Within GGA-PBEsol, Ru2Co3Si10 [No. 166] is found to have a formation energy of -0.48 eV per atom.